Simulation summary

Formula & Symmetry & Case & Theory & Remark & Result \\
\hline
NbWCN & P3m1 & - & r2SCAN & - & average DOS within approximately ±0.4 eV of the Fermi level 0.242 states/eV per atom \\
TiMoS$_{4}$ & R3m & point defect $\mathrm{P_{S}}$ (site 2 of 4), substitution level 1/16 & GFN1-xTB (tight binding) & doubtful: it relaxed to a cell whose proportions differ from the given one's by over 8% & average DOS within approximately ±0.4 eV of the Fermi level 0.447 states/eV per atom \\
FeCoNi$_{2}$B$_{2}$ & Fmm2 & - & r2SCAN & - & average DOS within approximately ±0.4 eV of the Fermi level 0.600 states/eV per atom; near-E$_{F}$ spin polarization -43.43 %; highest spin magnetic moment among all atomic sites 2.616 μ_B; E$_{mix}$ (ref. FeNiB and CoNiB, both Fmmm) -14.49 meV atom⁻¹ \\
Mn3Ir2Al3 & P-6m2 & Zn substituting for Al (9-fold site), 8.33% Zn & PBE & - & average DOS within approximately ±0.4 eV of the Fermi level 0.531 states/eV per atom; total magnetization of the cell 41.39 μ_B; highest spin magnetic moment among all atomic sites 3.471 μ_B \\